Calculated properties

tetragonal BaNi2As2; r²SCAN; states at the Fermi level 0.70 per eV per atom
Sc2NbRh5B2 (P4/mbm); r²SCAN; states at the Fermi level 0.35 per eV per atom
K2PaPuSe4 (P2/m); r2SCAN+rVV10; states at the Fermi level 0.61 per eV per atom
Sr2Ir4SnSb3 (P-4m2); r²SCAN; states at the Fermi level 0.39 per eV per atom
VNi5Zn2 (I4/mmm); r²SCAN; states at the Fermi level 0.49 per eV per atom
La7Ag (Fm-3m); r²SCAN; states at the Fermi level 1.19 per eV per atom
Y6RuIn3 (P21/m); r²SCAN; states at the Fermi level 0.52 per eV per atom
La6Mg5Sn (Cmmm); r²SCAN; states at the Fermi level 1.01 per eV per atom